DFT results

crystal, symmetry, system, theory, remark, enthalpy of formation [eV atom⁻¹], observed
MgCdZnO₃, "Cm, monoclinic", -, DFT (PBEsol), -, -1.70, -
vanadium(III) oxychloride (VOCl), "Pmmn, orthorhombic", "freestanding sheet, 1-layer slab", PBE+D3(BJ), -, -1.78, -
Al4C2Si, R-3m, -, PET-OMAD-S (machine-learned potential), -, 0.02, -
cubic potassium bismuthide, -, -, DFT (PBE), -, -0.36, "K3Bi (P63/mmc): formation enthalpy -226.4 kJ/mol, or -0.5866 eV/atom"
2H-TaS2, P63/mmc, "sheet, 1 layer", PET-MAD-S 1.6 (machine-learned potential), doubtful: it includes the strain energy of another functional's geometry, -1.20, -
NaLiBa₂Ca₄N₂, "Amm2, orthorhombic", -, r2SCAN meta-GGA, doubtful: it includes the strain energy of another functional's geometry, -0.44, -
Cd3F2Cl4, I4/mmm, -, DFT (PBEsol), -, -1.35, -
Na₂BaMgN₂O₈, "P3̄, trigonal", -, PBE+D3, doubtful: it includes the strain energy of another functional's geometry, -1.38, -
Ga₂Al₂SiGeO₁₀, "P1, triclinic", -, MACE-MPA-0 (machine-learned potential), -, -2.52, -
Al5InP3As3, Cm, -, r2SCAN meta-GGA, -, -0.62, -
tungstenite (tungsten disulfide), "P6₃/mmc, hexagonal", -, r2SCAN+rVV10, doubtful: it includes the strain energy of another functional's geometry, -0.98, formation enthalpy -62 kcal/mol (298 K)
CsH2PO4, P21/m, -, MACE-MPA-0 (machine-learned potential), -, -2.01, "formation enthalpy -374 kcal/mol, or -2.027 eV/atom (298 K)"
Hf2CH, R-3m, -, SevenNet-l3i5 (machine-learned potential), -, -0.69, -
BiSbTe₃, "Cm, monoclinic", "freestanding sheet, 1-layer slab", PET-OMat-S (machine-learned potential), doubtful: it includes the strain energy of another functional's geometry, -0.07, -
Cr₂MoS₆, "C2/m, monoclinic", -, r2SCAN meta-GGA, doubtful: it includes the strain energy of another functional's geometry, -0.68, -
Ba₃W₂O₉, "R3̄c, rhombohedral", -, DFT (PBE), doubtful: it includes the strain energy of another functional's geometry, -2.71, -